{"compound": "wurtzite AlN", "system": "O–vacancy defect pair (O_N–V_Al), charge -1, spin 1/2, about C1 symmetry, nucleus: Al with 4 N at 1.87 to 1.89 Å, 1.88 Å from the atom with the most spin", "method": "HSE06", "Voronoi atomic spin population ρ [electrons]": 0.003, "s contribution to the site's PAW-sphere spin magnetisation [electrons]": -0.003, "l = 1 component of the spin population in the atom's PAW sphere [electrons]": -0.004, "integrated d spin density inside the atomic PAW sphere [electrons]": 0.005}
{"compound": "alpha-quartz SiO2", "space_group": "P3221", "system": "C on O's site next to Ga on Si's site, charge -1, spin 1, about C1 symmetry, nucleus: Si with 3 O at 1.62 to 1.63 Å and 1 C at 1.77 Å, 1.77 Å from the atom with the most spin", "method": "HSE06", "Voronoi atomic spin population ρ [electrons]": 0.072, "s contribution to the site's PAW-sphere spin magnetisation [electrons]": -0.004, "l = 1 component of the spin population in the atom's PAW sphere [electrons]": 0.003, "integrated d spin density inside the atomic PAW sphere [electrons]": 0.025}